Calculated properties

HSE06 gives Mg2C3 [C2/m] (-1.5% biaxial strain in the (100) plane) a wavenumber of the lowest-lying optical phonon at the Brillouin zone centre (negative if imaginary) of 246.7 cm-1.
HSE03 gives La4 O1 Se1 [Cm] a density of states within about 0.4 eV of the Fermi energy of 0.914 states/eV per atom.
rVV10 gives Cu2SiO3 [Cmc21] (-0.8% biaxial strain in the (100) plane) a maximum distance from Cu to its first-shell neighbors of 1.895 angstrom and a lattice strain perpendicular to the (100) planes of 1.173 %.
r2SCAN-L predicts that Ag4 Sc1 Y1 [Cmmm] has a density of states within about 0.2 eV of the Fermi energy of 0.419 states/eV per atom.
r2SCAN gives AgAlSe2 (silver aluminum selenide) [P-4m2] (biaxial ε_∥ = +0.75%, (001) plane) a calculated band-gap energy of 1.27 eV. Experiment gives unstrained AgAlSe2 (chalcopyrite, I-42d) a band gap of 2.55 eV.
PBEsol predicts that Ag1 Bi1 K2 Rb3 Sb1 [R3m] has a calculated band-gap energy of 0.53 eV.
r2SCAN+rVV10+SOC predicts that Hg1 Sn1 Sr1 [P6_3mc] has a density of states within about 0.2 eV of the Fermi energy of 0.104 states/eV per atom.
PET-OMAD-S (machine-learned potential) predicts that VRu2Zn [P4/mmm] (at 16 GPa) (remark: without LO-TO splitting) has a top zone-centre optical mode of 310 cm-1.
r2SCAN predicts that YLaIrZn [F-43m] has a density of states within about 0.2 eV of the Fermi energy of 0.501 states/eV per atom, an average Fermi velocity of 6.029 10⁵ m/s, a ħω_p (directional average) of 4.707 eV and a direction-averaged resistivity scaling figure of merit (ρ_0λ) of 13.76 10⁻¹⁶ Ω m².
PBEsol gives ScCuSe2 [C2/m] a K_0 of 63 GPa.
r2SCAN predicts that Cu3PSe4 [P-43m] (-1% biaxial strain in the (001) plane) (remark: without LO-TO splitting) has a top zone-centre optical mode of 323 cm-1.
SG4 gives As2 Be1 Mg1 P2 Pb2 [P1] a K_0 of 57 GPa.